Task: estimate the LAK on r2SCAN geometries result for Al-doped Si3Ge (P-4m2, 3.12% of Ge sites substituted, 3.8×10²⁰ cm⁻³) (neutral dopants arranged periodically in an ordered alloy, fixed undoped r2SCAN cell, without spin-orbit interaction) (remark: not checked against measurements).
Answer: energy of the conduction valley at 0.33 of the way from Γ to Z relative to the band edge (undoped host) 0.156 eV and change on doping in the energy of the conduction valley at 0.33 of the way from Γ to Z relative to the band edge -0.009 eV

Q: What does TASK on r2SCAN geometries give for In-doped Si3Ge (P-4m2, 6.25% of Ge sites substituted, 7.5×10²⁰ cm⁻³) (neutral dopants arranged periodically in an ordered alloy, fixed undoped r2SCAN cell, without spin-orbit interaction) (remark: not checked against measurements)?
A: The energy of the conduction valley at 0.33 of the way from Γ to Z relative to the band edge (undoped host) is 0.254 eV and the change on doping in the energy of the conduction valley at 0.33 of the way from Γ to Z relative to the band edge is -0.007 eV.

Task: estimate the DFT (r2SCAN) result for In-doped Si3Ge (P-4m2, 1.56% of Ge sites substituted, 1.9×10²⁰ cm⁻³) (neutral dopants arranged periodically in an ordered alloy, fixed undoped r2SCAN cell, without spin-orbit interaction) (remark: not checked against measurements).
Answer: energy of the conduction valley at 0.33 of the way from Γ to Z relative to the band edge (undoped host) 0.189 eV and change on doping in the energy of the conduction valley at 0.33 of the way from Γ to Z relative to the band edge -0.002 eV

Q: What does TASK on r2SCAN geometries give for C-doped Si3Ge (P-4m2, 2.08% of Si sites substituted, 7.5×10²⁰ cm⁻³) (ordered alloy, periodic array of neutral dopants, site beside 4 Si, at the undoped r2SCAN lattice, site symmetry -42m, no spin-orbit coupling) (remark: not checked against measurements; another form is close in energy, and other methods may prefer it)?
A: The energy of the conduction valley at 0.33 of the way from Γ to Z relative to the band edge (undoped host) is 0.254 eV and the change on doping in the energy of the conduction valley at 0.33 of the way from Γ to Z relative to the band edge is 0.037 eV.

Task: estimate the LAK on r2SCAN geometries result for Ga-doped Si3Ge (P-4m2, 1.04% of Si sites substituted, 3.8×10²⁰ cm⁻³) (ordered alloy, periodic array of neutral dopants, site beside 2 Si and 2 Ge, at the undoped r2SCAN lattice, site symmetry mm2, no spin-orbit coupling) (remark: not checked against measurements; another form is close in energy, and other methods may prefer it).
Answer: energy of the conduction valley at 0.33 of the way from Γ to Z relative to the band edge (undoped host) 0.156 eV and change on doping in the energy of the conduction valley at 0.33 of the way from Γ to Z relative to the band edge 0.001 eV

Task: estimate the TASK on r2SCAN geometries result for Al-doped Si3Ge (P-4m2, 6.25% of Ge sites substituted, 7.5×10²⁰ cm⁻³) (neutral dopants arranged periodically in an ordered alloy, fixed undoped r2SCAN cell, without spin-orbit interaction) (remark: not checked against measurements).
Answer: energy of the conduction valley at 0.33 of the way from Γ to Z relative to the band edge (undoped host) 0.254 eV and change on doping in the energy of the conduction valley at 0.33 of the way from Γ to Z relative to the band edge -0.030 eV

Q: What does DFT (r2SCAN) give for Sb-doped Si3Ge (P-4m2, 3.12% of Ge sites substituted, 3.8×10²⁰ cm⁻³) (neutral dopants arranged periodically in an ordered alloy, fixed undoped r2SCAN cell, without spin-orbit interaction) (remark: not checked against measurements)?
A: The energy of the conduction valley at 0.33 of the way from Γ to Z relative to the band edge (undoped host) is 0.189 eV and the change on doping in the energy of the conduction valley at 0.33 of the way from Γ to Z relative to the band edge is 0.034 eV.

Q: What does LAK on r2SCAN geometries give for Sn-doped Si3Ge (P-4m2, 3.12% of Ge sites substituted, 3.8×10²⁰ cm⁻³) (neutral dopants arranged periodically in an ordered alloy, fixed undoped r2SCAN cell, without spin-orbit interaction) (remark: not checked against measurements)?
A: The energy of the conduction valley at 0.33 of the way from Γ to Z relative to the band edge (undoped host) is 0.156 eV and the change on doping in the energy of the conduction valley at 0.33 of the way from Γ to Z relative to the band edge is 0.004 eV.

Task: estimate the TASK on r2SCAN geometries result for Si3Ge (P-4m2) with In on 4.17% of the Si sites (1.5×10²¹ cm⁻³) (ordered alloy, periodic array of neutral dopants, site beside 2 Si and 2 Ge, at the undoped r2SCAN lattice, site symmetry mm2, no spin-orbit coupling) (remark: not checked against measurements; another form is close in energy, and other methods may prefer it).
Answer: energy of the conduction valley at 0.33 of the way from Γ to Z relative to the band edge (undoped host) 0.254 eV and change on doping in the energy of the conduction valley at 0.33 of the way from Γ to Z relative to the band edge 0.017 eV